At the rev-vdW-DF2 level, an ordered monolayer of the carboxylic acid C12H24O2 (R-COOH → RCOO* + ½ H2, R = undecyl) on bare Ag(111) (5.56 molecules per nm², 2 per cell) (remark: not checked against measurements) shows a monolayer formation energy per molecule from the uncoated substrate and the vapor (negative values favorable) of -1.12 eV, an area-normalized reaction energy with respect to the uncoated substrate and the vapor (negative values favorable) of -6.2 eV/nm² and a work function of the unfunctionalized surface of 4.77 eV.
At the r2SCAN+rVV10 on rev-vdW-DF2 geometries level, an ordered monolayer of the carboxylic acid C9H18O2 (R-COOH → RCOO* + ½ H2, R = octyl) on clean Nb(110) (5.21 molecules/nm², 2 per cell) (remark: not checked against measurements; a carboxylate has bent over, and binds through its carbon too) shows a monolayer formation energy per molecule from the uncoated substrate and the vapor (negative values favorable) of -3.85 eV.